DFT results

HSE run on near-interface Ga vacancy, Al2O3 on As-terminated (001) In0.5Ga0.5As, In0.5Ga0.5As side of interface 2, 5.4 Å in, lower (001) face of In0.5Ga0.5As with As termination against Al2O3, 4 As first neighbours (remark: one site in one model; the defect moves or rebonds away from this site; this method missed its lab check) finished: isotropic In-115 hyperfine coupling constant of the atom with the largest spin density, charge state 0 = -307.8 MHz